Simulation summary

Mg2Si (Fm-3m), (311) surface, 17.2 Å film by HSE12s → computed smallest valence-to-conduction band gap at the same k-point 0.293 eV; vs experiment: bulk Mg2Si (fluorite, Fm-3m): smallest direct gap 2.1 eV (Γ15 to Γ1 transition, from optical spectra)
Y8CN3 (R-3m), neutral C vacancy, 48-atom cell by LDA → density of states within about 0.4 eV of the Fermi energy 0.886 states/eV per atom
InRh4Ca2Sb3 (P-4m2), neutral vacant Rh site (site 2 of 3), 30-atom host supercell by r²SCAN → density of states within about 0.4 eV of the Fermi energy 0.560 states/eV per atom
AlY3C3 (Pmma), O-on-C substitution (next to 1 Al), 1 out of 12 by r²SCAN → unit-cell edge length a 7.071 angstrom, cell parameter along the b axis 3.554 angstrom, c-axis length 9.867 angstrom, average distance from the dopant site to its nearest neighbor 1.958 angstrom, ΔV/V (per-atom volumes) -1.529 %
LaYSbO2 (I4mm), neutral La-on-Y antisite, 25-atom cell, from the pure elements by r²SCAN → energy of formation 0.01 eV
Sn2S2SeTe (Pm), two-dimensional crystal, 1 monolayer by rev-vdW-DF2 → enthalpy of formation -0.24 eV/atom
AgRh2Sr6 (11-20) (P-31m), 14.7-Å-thick slab by r²SCAN → electron work function 2.37 eV
TiPd2Zn3 (P4mm), (110) surface, 9.0 Å film by r²SCAN → E_surf 1.25 J/m2
WMoSe3Te (P-6m2), As substituting for Se (site 2 of 3), 1 in 18 by r2SCAN+rVV10 → computed largest energy gap near the Fermi level 0.296 eV, computed HOMO-LUMO energy gap ΔEHL 0.000 eV
WNbTa4 (1 1 0) (P4/mmm), 9.2-Å-thick slab by HSE06 (remark: doubtful: it includes the strain energy of another functional's geometry) → E_surf 2.64 J/m2
Rh3BSn (I4/mcm), (100) surface, 5.7 Å film by r²SCAN → E_surf 1.68 J/m2
PdCoP (P4/nmm) by LDA (remark: doubtful: it includes the strain energy of another functional's geometry) → enthalpy of formation -0.70 eV/atom